First-principles data

transition-state theory on optB88-vdW//r2SCAN+rVV10 run on bare W(110), reaction [C4H9S]* + Ta(NMe2)5 → NMe2* + [C4H9S]Ta(NMe2)4 (Ta(NMe2)5 = pentakis(dimethylamido)tantalum) at a full inhibitor layer of butanethiol (bound by BuSH → C4H9S* + ½ H2; 6.1 per nm²), 1.48 nm² cell, gas at 10 Pa (remark: not checked against measurements; a surface atom is drawn up, over an unknown barrier; an inhibitor lifts off the surface, over an unknown barrier; from a constrained structure, not a true saddle; the final products' energy is unknown; with estimated vibrations) finished: log₁₀ of the net reaction rate per surface site (s⁻¹) at 150 °C, side reactions ignored = -117.6, log₁₀ of the net reaction rate per surface site (s⁻¹) at 250 °C, side reactions ignored = -96.3, log₁₀ of the net reaction rate per surface site (s⁻¹) at 350 °C, side reactions ignored = -81.9
transition-state theory on optB88-vdW//r2SCAN+rVV10 run on clean copper (111) surface, reaction [C8H20NSi]* + Ru(EtCp)2 → EtCp* + [C8H20NSi]Ru(EtCp)* (Ru(EtCp)2 = bis(ethylcyclopentadienyl)ruthenium) at a full inhibitor layer of butyl(dimethylamino)dimethylsilane (bound by SiMe2(nBu)(NMe2) → SiC8H20N* + ½ H2; 1.3 per nm²), less one molecule per cell,, 1.48 nm² cell, gas at 10 Pa (remark: not checked against measurements; from a constrained structure, not a true saddle; the final products' energy is unknown; with estimated vibrations) finished: log₁₀ of the net reaction rate per surface site (s⁻¹) at 150 °C, side reactions ignored = -39.7, log₁₀ of the net reaction rate per surface site (s⁻¹) at 250 °C, side reactions ignored = -32.2, log₁₀ of the net reaction rate per surface site (s⁻¹) at 350 °C, side reactions ignored = -27.1